crystal; space group; case; method; remark; result
TiSi2; Cmcm; In on Si's site, the lowest of the inequivalent sites; PBEsol on r2SCAN geometries; not checked against measurements; heat of solution of indium (references: bulk In and bulk Si) 1.44 eV
monoclinic zirconia; P21/c, no. 14; nearest-neighbor Sc(Zr)–Nb(Zr) pair, charge 0, atom: Sc with 7 O at 2.06 to 2.28 Å, part of the defect; r²SCAN; -; ground-state q_Bader(Sc) 2.12 e